Calculated properties

| Compound | Space group | Case | Functional | Calculated E$_{g}$^dir [eV] |
|---|---|---|---|---|
| BaIn2TeSe3 | C2 | -3% biaxial strain in the (100) plane | DFT (PBEsol) | 1.505 |
| Cs2ZnGeTe4 | I-42m | on the lattice of Cs2ZnSnTe4 | DD-r2SCANH | 2.400 |
| ordered Rb$_{0.75}$K$_{0.25}$I | Cmmm | (001) in-plane biaxial strain of -1% | r2SCANh | 5.010 |
| Zn$_{4}$BeSeTe$_{4}$ | Imm2 | +1.5% biaxial strain parallel to (001), zero out-of-plane strain | DD-r2SCANH+SOC | 2.357 |